Task: estimate the PBEsol result for Te on the Ti site (TeTi) in ilmenite TiNiO3 (1 of 8 replaced) (remark: not the ground state).
Answer: total magnetic moment per cell 16 μ_B and largest local spin magnetic moment μ_spin 1.506 μ_B

Q: What does r2SCAN give for a neutral I vacancy (4-fold site) in α-Cs2CdI4 (space group P21/m) (28-atom cell)?
A: The total magnetic moment per cell is 1 μ_B and the largest local spin magnetic moment μ_spin is 0.312 μ_B.